compound & symmetry & theory & remark & formation energy from the elements [eV atom⁻¹] \\
\hline
Au5Ti & #189 & DFT (PBEsol) & - & -0.23 \\
Bi4O4S3 & #38 & SCAN+rVV10 & doubtful: it includes the strain energy of another functional's geometry & -0.88 \\